Calculated properties

HSE06 run on monoclinic HfO2 (P21/c), Ti on Hf's site next to interstitial O, charge +1, spin 1/2, about C1 symmetry, nucleus: Hf with 8 O at 2.04 to 2.75 Å, 2.75 Å from the atom with the most spin (remark: the isotropic part lacks core polarization) finished: principal ¹⁷⁷Hf hyperfine value (smallest in size) = 1.25 MHz, principal ¹⁷⁷Hf hyperfine value (middle in size) = 2.15 MHz, principal ¹⁷⁷Hf hyperfine value (largest in size) = 6.25 MHz
HSE06 run on HfZrO4 (Pc), Al on Zr's site next to F on O's site, polar orthorhombic phase, Hf and Zr in alternate (001) planes, charge +1, spin 1/2, on the O site with 2 Hf and 1 Zr at a mean 2.11 Å, about C1 symmetry, nucleus: Hf with 7 O at 2.02 to 2.30 Å, 2.3 Å from the atom with the most spin (remark: a lower, rearranged state exists; the isotropic part lacks core polarization) finished: principal ¹⁷⁷Hf hyperfine value (smallest in size) = -9.01 MHz, principal ¹⁷⁷Hf hyperfine value (middle in size) = -9.21 MHz, principal ¹⁷⁷Hf hyperfine value (largest in size) = -9.81 MHz